Simulation summary

r²SCAN predicts that Fe4CoAl [P4/mmm] has a nearest neighbours (Fe–Fe) of 2.48 Å, a nearest neighbours (Fe–Co) of 2.49 Å and a nearest neighbours (Fe–Al) of 2.51 Å.